PBEsol run on BiAlPAs (P3m1) finished: density = 5.226 g/cm³, mean distance to the nearest neighbour = 2.510 Å, lattice constant a = 3.941 Å, lattice constant c = 8.076 Å, mean distance from the Bi site to its 4 nearest neighbours = 2.901 Å